Within r²SCAN+U, barium yttrium iron oxide (BaYFeO$_{4}$) (space group Pnma, #62) is found to have a F$_{vib}$(50 K) of 55 meV/atom, a F$_{vib}$(100 K) of 53 meV/atom, a F$_{vib}$(200 K) of 42 meV/atom, a F$_{vib}$(298 K) of 23 meV/atom, a F$_{vib}$(600 K) of -75 meV/atom and a F$_{vib}$(1000 K) of -261 meV/atom. Within r²SCAN, Ba$_{4}$RhSbO$_{8}$ (space group Cmmm, #65) is found to have a F$_{vib}$(50 K) of 50 meV/atom, a F$_{vib}$(100 K) of 48 meV/atom, a F$_{vib}$(200 K) of 34 meV/atom, a F$_{vib}$(298 K) of 12 meV/atom, a F$_{vib}$(600 K) of -96 meV/atom and a F$_{vib}$(1000 K) of -296 meV/atom.